Simulation summary

La5In2As (space group I4/mcm) | HSE06 hybrid DFT | electronic DOS in a window of about ±0.4 eV centered on the Fermi energy: 0.725 states/eV per atom
SrRuPb2O6 (space group P2_1/c) | r2SCAN meta-GGA | electronic DOS in a window of about ±0.4 eV centered on the Fermi energy: 0.203 states/eV per atom | electron spin polarization in an energy window around EF: 72.45 % | maximum local spin moment: 1.596 μB